Q: What does HSE give for Sc2AlN3 (scandium aluminum nitride) (P-3m1)?
A: The calculated E_g is 1.43 eV.

Q: What does r²SCAN give for Hf6CN3 (Pm) (+0.75% (100) biaxial strain)?
A: The average volume per atom is 14.1 Å³/atom.

Q: What does WC give for ZrCu3O4 (zirconium copper oxide) (P2/m) (at 1.5 GPa)?
A: The average DOS within approximately ±0.2 eV of the Fermi level is 0.448 states/eV per atom, the degree of spin polarisation around E_F is -54.80 % and the maximum local spin moment is 0.455 Bohr magnetons.

Q: What does r²SCAN give for PbSrTi2O6 (lead strontium titanium oxide) (P4/mmm)?
A: The formation energy from the elements is -3.03 eV atom⁻¹.

Q: What does GGA-PBE give for LiPSe2 (Cc) (+2.4% (100) biaxial strain)?
A: The average electron effective mass is 0.46 m0.

Task: estimate the PBE+D3(BJ) result for FeS (iron sulfide) (P4/nmm) (+1.6% (001) biaxial strain) (remark: without LO-TO splitting).
Answer: highest-frequency Γ mode without LO–TO splitting 407 cm^-1

Q: What does PBE+D3(BJ) give for ZrPCl (P3m1) (+0.8% biaxial strain in the (0001) plane)?
A: The ΔE vs. the undeformed cell is 1.010 meV/atom and the average in-plane stress (tensile positive) is 0.960 GPa.

Q: What does GGA-PBEsol give for Sn7Se6Te (C2/m) (at the lattice parameters of Ge7Se6Te)?
A: The avg. NN distance r_NN is 2.790 Å and the average Sn-site bond length (6 nearest neighbors) is 2.809 Å.